Crystal & Symmetry & Functional & Largest spin moment within a sphere [μB] \\
\hline
monoclinic Cs$_2$CoMnSe$_4$ & C2/c & r²SCAN+rVV10 & 3.48 \\